Q: What does r2SCAN+rVV10 give for the ligand transfer F* + Al(C2H5)3 → C2H5* + AlF(C2H5)2, which hands C2H5 to the added Al atom (originally bonded to 5 F) on α-AlF3(01-12) with one added AlF3 unit (1.92 nm² cell)?
A: The equilibrium length of the newly formed C-Al bond in the optimized product structure is 1.92 Å.